a-In-Zn-O (cation ratio In:Zn = 1:3), O atom (neighbours Zn at 1.96 Å (which has 3 O), In at 2.12 Å (5 O), Zn at 2.20 Å (4 O), In at 2.24 Å (6 O); 2.62 Å from the defect) at an O vacancy (charge +1; the missing O was bonded to 4 Zn; nearest metals Zn at 1.7 Å, Zn at 2.0 Å, Zn at 2.4 Å, Zn at 2.5 Å and Zn at 3.4 Å) by HSE06 on r²SCAN geometries (remark: a learned potential made the glass; this form is never the stable one in HSE06) → net s spin on the atom (in its PAW sphere) 0.007 electrons, net p spin on the atom (in its PAW sphere) 0.031 electrons
third transition state in the aqueous cleavage of the Si-O bond of Si(OH)2F-OSiH3 (a cluster model of SiO2) by water (helped by NH4⁺), 3 further explicit waters, etchant at 1 mol/L, associative path; at this point: H transfer by B3LYP-D4/C-PCM → Si-O distance (bond to the leaving group) 1.851 Å, magnitude of the imaginary frequency 179 cm-1
H at an interstitial site near the interface between HfO2/SiO2 and strained Si0.75Ge0.25(001) (in-plane lattice parameter of Si), 1.6 Å into the amorphous SiO2 from interface 1, the upper (001) face of Si0.75Ge0.25 against SiO2, bonded to 1 O at charge +1, bonded to 1 Si at charge -1 by TASK (remark: one site in one model; one charge is only metastable; a lower state of another sort isn't counted; its depth differs with its charge; the same calculation in HSE06 missed its lab check) → transition level above valence band of Si0.75Ge0.25 (+1/0) 0.85 eV, transition level above valence band of Si0.75Ge0.25 (+1/-1) -0.48 eV
Ru (P6_3/mmc), substrate-free layer, 0.7 nm thick, parallel to the (10-10) plane, 6 atomic layers, both faces Ru-terminated and cut 0.78 Å above the next layer, with 8.7 Cl atoms/nm² adsorbed in an ordered layer on the top face by r²SCAN (remark: magnetic here, unlike the bulk, perhaps spuriously) → relaxed interlayer spacing (layers 1 and 2 from the top) 0.825 Å, relaxed interlayer spacing (layers 2 and 3 from the top) 1.544 Å, relaxed interlayer spacing (layers 3 and 4 from the top) 0.731 Å